CH2C(CH)O adsorbed on Ru(10-15) by rev-vdW-DF2 -> d_min(C–Ru), adsorbate C to surface Ru 2.10 Å, d_min(H–Ru), adsorbate H to surface Ru 1.80 Å, d_min(O–Ru), adsorbate O to surface Ru 1.99 Å, max. C-H bond length (adsorbate) 1.23 Å, maximum C–C bond distance in the adsorbate 1.50 Å, internal C-O bond length of the adsorbate 1.34 Å